Calculated properties

* adsorbate-free Cu (111) facet, O atom (bonded to 3 Cu of the surface) of adsorbed atomic O, coverage 1.14 per nm²: r2SCAN+rVV10 bond length O-Cu (to the surface) 1.87 Å, height above the adsorbate-free surface's top heavy atom 1.2 Å